Calculated properties

| Compound | Space group | Functional | Result |
|---|---|---|---|
| AcNbO4(112) surface | No. 88 | r2SCAN+rVV10 | surface energy 1.14 J/m2 |
| Ca4CdO5 | R-3m | r2SCAN+rVV10 | formation energy -2.89 eV/atom |
| NiSi | P4/nmm | DFT-r2SCAN | magnetic moment 0.00 μB/atom |
| BaLaThSc2Si2S | P4/nmm | DFT-r2SCAN | formation energy -1.07 eV/atom |